Computed values

Within HSEsol, a 2D sheet of 1T-Sc₂CCl₂ (#164) (thickness of 3 layers) is found to have a theoretical min. direct gap of 1.976 eV. Within DFT (PBEsol), the As_Ge defect (site 4 of 6) in SnSiGe₂ (#25) (with 16.7% arsenic) is found to have a theoretical HOMO-LUMO energy gap ΔE_HL of 0.000 eV.